{"compound": "Zn0.1875Cd0.8125Se/Cd0.5Mg0.5S0.5Se0.1875Te0.3125 on InP(001)", "method": "HSE06 + spin-orbit coupling", "CBM of Cd0.5Mg0.5S0.5Se0.1875Te0.3125 relative to Zn0.1875Cd0.8125Se [eV]": 0.611, "VBM of Zn0.1875Cd0.8125Se relative to Cd0.5Mg0.5S0.5Se0.1875Te0.3125 [eV]": -0.00164, "calculated energy gap of Zn0.1875Cd0.8125Se [eV]": 1.46, "calculated energy gap of Cd0.5Mg0.5S0.5Se0.1875Te0.3125 [eV]": 2.07}
{"compound": "interface of Ge0.90625Si0.09375 with ZnS0.5Se0.3125Te0.1875 grown on GaAs(110)", "method": "HSE06 + spin-orbit coupling", "remark": "this method failed a lab check: barrier for electrons", "CBM of ZnS0.5Se0.3125Te0.1875 relative to Ge0.90625Si0.09375 [eV]": 0.0715}
{"compound": "interface of PbSnO3 with Sr0.5Ba0.5HfO3 grown on Ba0.5Pb0.5SnO3(001)", "method": "a dielectric-dependent hybrid + spin-orbit coupling", "remark": "this method failed a lab check: barrier for electrons", "CBM of Sr0.5Ba0.5HfO3 relative to PbSnO3 [eV]": 2.12}
{"compound": "interface of InP0.6875As0.3125 with In0.4375Al0.1875Ga0.375As grown on InP(001)", "method": "HSE06 + spin-orbit coupling", "CBM of In0.4375Al0.1875Ga0.375As relative to InP0.6875As0.3125 [eV]": 0.0531, "VBM of InP0.6875As0.3125 relative to In0.4375Al0.1875Ga0.375As [eV]": -0.155, "calculated energy gap of InP0.6875As0.3125 [eV]": 1.02, "calculated energy gap of In0.4375Al0.1875Ga0.375As [eV]": 0.918}